Simulation summary

iron cobalt silicide (Fe4CoSi2) [R-3m]; RPA@PBEsol (remark: doubtful: it includes the strain energy of another functional's geometry); formation enthalpy -0.22 eV per atom
niobium molybdenum iridium oxide (Nb2MoIrO8) [Imm2]; HSE (remark: doubtful: it includes the strain energy of another functional's geometry); formation enthalpy -2.12 eV per atom
rubidium silver gold bromide (Rb8AgAuBr6) [Immm]; PET-OMAD-S (machine-learned potential); formation enthalpy -1.33 eV per atom
TaRuAgO6 [P312]; r²SCAN; formation enthalpy -1.61 eV per atom
niobium vanadium oxide (Nb3VO10) [Pm]; rev-vdW-DF2; formation enthalpy -2.69 eV per atom
Al2Se3S2 [Cm]; HSE; formation enthalpy -0.70 eV per atom
NaAlSiSe4 [I-4]; r²SCAN; formation enthalpy -0.92 eV per atom
SrPtNi4 intermetallic [P-6m2]; r²SCAN (remark: doubtful); formation enthalpy -0.13 eV per atom
lead silver tin sulfide (PbAg2SnS4) [I222]; GGA-PBEsol (remark: doubtful: it relaxed to a cell whose proportions differ from the given one's by over 8%); formation enthalpy -0.29 eV per atom
KNa2Bi intermetallic [Pmmn]; PET-MAD-S 1.6 (machine-learned potential); formation enthalpy -0.51 eV per atom
HfPdMnGa intermetallic [F-43m]; RPA@PBEsol (remark: doubtful: it includes the strain energy of another functional's geometry); formation enthalpy -0.41 eV per atom
CrCo2Te4 [C2/m]; PET-OMat-S (machine-learned potential); formation enthalpy -0.15 eV per atom
K3Ba6Bi2SbO3 [C2/m]; r²SCAN; formation enthalpy -1.70 eV per atom
silver bismuth sulfide (AgBiS2) [P4mm]; MACE-MPA-0 (machine-learned potential); formation enthalpy -0.18 eV per atom [measured: AgBiS2 (phase not stated): formation enthalpy = -118.6 kJ/mol (298 K, EMF)]
VPd2Au intermetallic [P4/mmm]; MS-B86bl (remark: doubtful: it includes the strain energy of another functional's geometry); formation enthalpy -0.25 eV per atom
Rh4Ir2In2BC [I4/mmm]; SCAN (remark: doubtful: it includes the strain energy of another functional's geometry); formation enthalpy -0.17 eV per atom
LaInSeTe [R3m]; PET-OMat-S (machine-learned potential); formation enthalpy -1.22 eV per atom
K2In2O2TeS [Pmm2]; r²SCAN+rVV10 (remark: doubtful: it includes the strain energy of another functional's geometry); formation enthalpy -1.19 eV per atom
RhPd4Zn5 intermetallic [P4/mmm]; GGA-PBEsol; formation enthalpy -0.54 eV per atom
Zr5MoCu2 intermetallic [I4/mmm]; r²SCAN; formation enthalpy 0.00 eV per atom
hafnium copper silicide (HfCuSi) [P6_3/mmc]; rVV10 (remark: doubtful: it includes the strain energy of another functional's geometry); formation enthalpy -0.46 eV per atom
ordered Mg0.75Hg0.25S [P-43m]; r²SCAN; formation enthalpy -1.29 eV per atom
Cu8Al3 [C2/m]; DFT-LDA (remark: doubtful: it includes the strain energy of another functional's geometry); formation enthalpy -0.20 eV per atom
BeCd3Te3S [R3m]; TPSS (remark: doubtful: it includes the strain energy of another functional's geometry); formation enthalpy -0.42 eV per atom